Calculated properties

## RbCoPaS3 [Cmcm]
HSE06 results
calculated E_gap: 1.11 eV

## HgSbAs [P3m1]
HSE06 results
calculated E_gap: 0.00 eV

## BaMo3(BO3)4 [C2]
HSE06 results
calculated E_gap: 1.03 eV

## FePd14Al [P4/mmm]
r²SCAN results
calculated E_gap: 0.00 eV